Computed values

With GGA-PBEsol, we obtain for GaMg5 in R32 a ρ_0 × λ (∥ c) of 10.33 10⁻¹⁶ Ω m². Calculations on PtSnS2Se2 in P-6m2 with r2SCAN+rVV10 yield a volume per atom of 21.9 A^3/atom.